Calculated properties

w-AlN, Ca–Ca defect pair (Ca_Al–Ca_Al), charge -1, spin 1/2, about Cs symmetry, nucleus: Al with 4 N at 1.84 to 1.89 Å, 1.84 Å from the atom with the most spin, mean of 2 alike by DD-PBE0 on HSE06 geometries (remark: the isotropic part lacks core polarization) -> a_iso(²⁷Al) -28.8 MHz, ²⁷Al dipolar hyperfine coupling b (A∥ = a_iso + 2b) 0.97 MHz